Mg₂In₂Se₄S (space group No. 164) (absolute temperature 300 K) was studied in r2SCAN+rVV10, where its lattice thermal conductivity within one 100 nm grain (a) equals 2.8 W/(m K), its lattice thermal conductivity within one 100 nm grain (b) equals 2.8 W/(m K) and its lattice thermal conductivity within one 100 nm grain (c) equals 0.56 W/(m K).